First-principles data

Task: estimate the TPSS result for Cu2HgGeTe2SSe (Cm, No. 8) (remark: doubtful: it includes the strain energy of another functional's geometry).
Answer: mixing enthalpy with respect to Cm Cu2HgGeS3Se and Cm Cu2HgGeTe3Se 20.61 meV per atom